{"formula": "orthorhombic Al3As3BiIn", "sg": "Amm2", "xc": "AK13", "harmonic average of the effective mass of holes over crystal directions [m_e]": 0.232}
{"formula": "cubic Ne", "sg": "Im-3m", "xc": "HSE06+D3", "remark": "doubtful: two programs disagree under rVV10", "harmonic average of the effective mass of holes over crystal directions [m_e]": 4.816}
{"formula": "triclinic CaCdMg2SeTe3", "sg": "P1", "xc": "DFT (r2SCAN)", "remark": "doubtful", "harmonic average of the effective mass of holes over crystal directions [m_e]": 0.575}
{"formula": "Ca2Si3O8", "sg": "C2/m", "xc": "TM", "harmonic average of the effective mass of holes over crystal directions [m_e]": 2.358}
{"formula": "hexagonal Mg4Nb2Se9", "sg": "P6_3/m", "xc": "TM", "harmonic average of the effective mass of holes over crystal directions [m_e]": 0.419}
{"formula": "Kr", "sg": "Fm-3m", "case": "at 8 GPa", "xc": "DFT (r2SCAN)", "remark": "doubtful", "harmonic average of the effective mass of holes over crystal directions [m_e]": 0.986}
{"formula": "monoclinic Nb2S10Sn3", "sg": "C2/m", "case": "shear strain of +1.5% between the [010] and [100] directions", "xc": "HSE06+D3(BJ)", "remark": "doubtful", "harmonic average of the effective mass of holes over crystal directions [m_e]": 0.879}
{"formula": "AgAu3In4O8", "sg": "Imm2", "xc": "DFT (r2SCAN)", "remark": "doubtful: the gap is so narrow that the bands may be inverted", "harmonic average of the effective mass of holes over crystal directions [m_e]": 0.583}
{"formula": "CsY2TlTe4", "sg": "P-6m2", "xc": "DFT-PBEsol", "harmonic average of the effective mass of holes over crystal directions [m_e]": 0.558}
{"formula": "trigonal HfPtS3Te", "sg": "P3m1", "case": "uniaxially strained by +1.5% along [0001]", "xc": "MN15-L", "remark": "doubtful", "harmonic average of the effective mass of holes over crystal directions [m_e]": 2.579}
{"formula": "tetragonal Hg2S7Zn5", "sg": "I-4m2", "xc": "DFT (r2SCAN)", "harmonic average of the effective mass of holes over crystal directions [m_e]": 0.444}
{"formula": "tetragonal Ga8P7Sb", "sg": "I-42m", "case": "+0.8% equibiaxial strain in (001)", "xc": "DFT (r2SCAN)", "harmonic average of the effective mass of holes over crystal directions [m_e]": 0.207, "energy difference ΔE with respect to the unstrained lattice [meV/atom]": 1.174, "mean biaxial stress (tension positive) [GPa]": 1.116}
{"formula": "triclinic OSe3Te", "sg": "P1", "case": "uniaxially strained by +3% along [010]", "xc": "DFT (r2SCAN)", "remark": "doubtful: the cells may differ in a second way, such as a distortion that only some of them made, so their differences needn't come from the stated change", "harmonic average of the effective mass of holes over crystal directions [m_e]": 1.232, "uniaxial stress (+ tensile, − compressive) [GPa]": 0.278}
{"formula": "monoclinic In4Sb2Se9", "sg": "Cm", "xc": "r2SCAN+D3(BJ)", "remark": "doubtful: the gap is so narrow that the bands may be inverted", "harmonic average of the effective mass of holes over crystal directions [m_e]": 0.497}
{"formula": "tetragonal BNaSe2", "sg": "I-42d", "xc": "DFT-PBEsol", "harmonic average of the effective mass of holes over crystal directions [m_e]": 0.368, "arithmetic mean of the Voigt and Reuss shear moduli [GPa]": 17.66, "VRH Young's modulus [GPa]": 47.48, "C11 [GPa]": 109.0, "C12 [GPa]": 34.57}
{"formula": "C12H12N2Po2", "sg": "P-1", "xc": "r2SCAN+D3(BJ)", "remark": "doubtful: the cell isn't fully relaxed", "harmonic average of the effective mass of holes over crystal directions [m_e]": 0.765}